Formula & System & Functional & Remark & Result \\
\hline
amorphous indium gallium zinc oxide with an atomic ratio of In:Ga:Zn = 4:1:1 & O atom (bonded to 2 In and 1 Ga; 2.55 Å from the defect) at interstitial H (charge -1; as a hydroxyl; nearest metals Ga at 2.3 Å, In at 2.4 Å, In at 2.6 Å, Zn at 2.7 Å and In at 2.7 Å) & DFT-r2SCAN & not checked against measurements; a learned potential made the glass; metals trap two of the electrons, and in HSE06 such forms are almost never as stable as charge +1; without the cell's charged background, about 0.2 eV higher per unit of positive charge; with the core hole its sign may differ & O 1s BE shift (initial state only) vs. mean O BE of the defect-free film 0.11 eV; initial-state O 1s core-level binding energy shift relative to the same atom in the defect-free structure -0.12 eV \\
water-induced Si–Si bond scission in the SiF3-SiH3 cluster model of silicon in aqueous solution & associative mechanism, in pure water, 3 extra water molecules treated explicitly & ωB97M-V/SMD//B3LYP-D4 & this method missed its lab check & relative Gibbs energy of the pre-reactive complex (25 °C, separated reactants as zero) 20.5 kJ mol⁻¹; free energy of TS1 (Si–O formation with H transfer) relative to the isolated reactants at 25 °C 48.4 kJ mol⁻¹; ΔG of the adduct intermediate with respect to the separate reactants at 25 °C 19.4 kJ mol⁻¹; ΔG(TS2) vs. separated reactants (Si–Si cleavage, 3 H transfers, 25 °C) 99.2 kJ mol⁻¹; G(product complex) − G(separated reactants) at 25 °C -90.9 kJ mol⁻¹ \\
adsorbate-free Si(100) with buckled Si-Si dimers in a p(2×2) arrangement & surface Si atom (bonded to 3 Si, and to F of the adsorbate; 0.3 Å below the adsorbate-free surface's top heavy atom; one of 2 alike) beside reacted F2 (split into 2 × F (on Si)), 0.85 nm⁻² coverage & HSE06 ΔSCF on r²SCAN+rVV10 geometries & other products may be lower & Si 2p3/2 BE (vs. E_vac of the adsorbate-free surface, one-point calibration to experiment) 105.31 eV; Si 2p3/2 CLS relative to the substrate component 1.02 eV \\
free-standing (110) slab of polar orthorhombic (Pca21) ZrO2 with 8 cation layers & polar axis [001], NH3-covered surfaces (3 NH3/37 Å² each) & r²SCAN+rVV10 & not checked against measurements & Bader partial charge averaged over surface oxygen atoms bridging 3 cations -1.32 e; average metal–OH bond length of surface μ_1-OH 2.07 Å; average Bader charge of surface OH bonded to 1 cation -0.72 e \\
fluorinated (-111) surface of monoclinic ZrO2 with 18.0 F atoms per nm² & reaction Zr* + 4 F* + 3 CH4(g) → Zr vacancy + ZrF(CH3)3(g) + 3 HF(g) at a top Zr atom (originally bonded to already come out onto the surface, 6.4 Å from its site, and has 6 F), reconstructed surface, 1.33 nm² cell & RPBE//r²SCAN+rVV10 & r2SCAN+rVV10 missed its lab check on which materials etch; the surface has many rebuilt forms, and lower ones may exist; the surface is metastable, as it has a lower form & overall reaction energy, normalized per atom removed 8.15 eV \\
*CH3CH2CH2CH2 → *CH3CH2CH2CH + *H over Ru(0001) & - & r²SCAN+rVV10//rev-vdW-DF2 & not checked against measurements & reaction energy with each species adsorbed separately -0.44 eV \\
Hf_Co defect 4.1 Å beneath the Al/Co-terminated (110) surface of CoAl & - & rev-vdW-DF2 & this method missed its lab check on pure metals & substitution energy ΔE_sub (Hf source: solid Hf, Co sink: bulk ferromagnetic Co) 2.61 eV \\
InGaZnO4 in a low-density amorphous state at 5.53 g/cm³ & Zn atom (with a share of the trapped electrons; neighbours O at 1.92, 1.97 and 2.01 Å; nearest metal In at 2.70 Å; 4.62 Å from the defect) at interstitial H (charge -1; as a hydroxyl; nearest metals In at 2.5 Å, In at 2.7 Å, Ga at 2.9 Å, In at 3.0 Å and Ga at 3.0 Å) & LAK on r²SCAN geometries & such values missed their lab check; a learned potential made the glass; it may ionize in a larger cell; metals trap two of the electrons, and in HSE06 such forms are almost never as stable as charge +1 & ⁶⁷Zn quadrupole coupling C_Q (eQV_zz/h) 18.8 MHz; quadrupolar asymmetry 0.43 \\
reaction Ti(CH3CH(CH3)O)3N* → Ti(CH3CH(CH3)O)2N* + CH3CH(CH3)O* on N/Ti-terminated TiN(100) & - & harmonic transition-state theory on RPBE//rev-vdW-DF2 & - & log10 of the forward rate coefficient in s⁻¹ at 200 °C 2.1; log10 of the forward rate coefficient in s⁻¹ at 300 °C 4.0; log10 of the forward rate coefficient in s⁻¹ at 400 °C 5.3; log10 of the site-normalized backward rate constant in s⁻¹ at unit coverages, 300 °C 3.9 \\
amorphous LaAlO3 & reaction La-O + H2O → La-OH + H-O of one molecule with one La-O bond, at the bond with the lowest transition state found & PBE0-D3(BJ) on r²SCAN+rVV10 geometries & barely checked against measurements; a learned potential made the glass; probably about 0.2 eV too low, to judge by coupled cluster on molecules; the search is unsure in glasses with a metal; the molecule may have easier ways to react; the attacked bond doesn't fully break & activation energy relative to the molecule's lowest-energy state next to the bond 0.04 eV \\
gaseous WOCl4(PMe3) & name: tetrachlorooxo(trimethylphosphine)tungsten & binary-encounter-Bethe (BEB) theory on Hartree-Fock orbitals with an ωB97M-V threshold & not checked against measurements; Hartree-Fock's electronic state may differ from DFT's & Maxwellian EII rate coefficient at kT_e = 2 eV 4.5e-16 m³/s; Maxwellian EII rate coefficient at kT_e = 3 eV 4.3e-15 m³/s; Maxwellian EII rate coefficient at kT_e = 5 eV 3.2e-14 m³/s; Maxwellian EII rate coefficient at kT_e = 10 eV 1.8e-13 m³/s \\
Pt4 cluster on Cu(100) & lowest-energy geometry found, no chemical reaction with the support & DFT-PBEsol & the same calculation in r2SCAN+rVV10 missed its lab check; a larger cell may hold a lower, longer shape; the program warned about an electronic state & energy released per atom on forming the adsorbed cluster from free gas-phase atoms (positive if exothermic) 5.91 eV \\
(Ca, Ta)-codoped w-AlN with Ca on 16.7% and Ta on 8.33% of cation sites & 0 GPa, Al36Ca8Ta4N48 quasirandom supercell, single configuration & r²SCAN+rVV10 & - & mean atomic charge of Al from Bader analysis 2.49 e; mean atomic charge of Ca from Bader analysis 1.43 e; mean atomic charge of Ta from Bader analysis 2.47 e; mean atomic charge of N from Bader analysis -2.31 e \\
amorphous Al2O3 surface with an OH density of 7.2 nm⁻² & tricarbonyl(trimethylenemethane)ruthenium adsorbed, surface cell area 1.11 nm² & r²SCAN+rVV10 & one patch of a glass that a learned potential made; the slab has a lower form & minimum O(molecule)–Al(surface) distance 2.36 Å; Bader net charge of the adsorbate 0.01 e \\
aminated monoclinic HfO2(001), with 3.8 bridging NH2 and 3.8 bridging OH per nm² & surface Hf atom (bonded to 6 O; 1.7 Å below the adsorbate-free surface's top heavy atom) beside reacted SiMe3Cl (split into C3H9Si (on N) and Cl (on Hf)), coverage 0.95 per nm² & HSE06 ΔSCF on r²SCAN+rVV10 geometries & its lab check passed, but had no case like this; the surface is metastable, as it has a lower form; other products may be lower; less sure for a transition metal in a compound & Hf 4f7/2 CLS relative to the substrate component 0.07 eV \\
F_O defect in a-In-Ga-Zn-O with a cation ratio of In:Ga:Zn = 3:1:1 & original local environment of the O site: 1 Ga at 1.86 Å, 1 Zn at 2.06 Å, 2 In at 2.34 and 2.48 Å & HSE06 (relaxed in HSE06) & a learned potential made the glass; not checked against measurements; one site in one model & (+1/-1) transition level below the conduction band -1.15 eV \\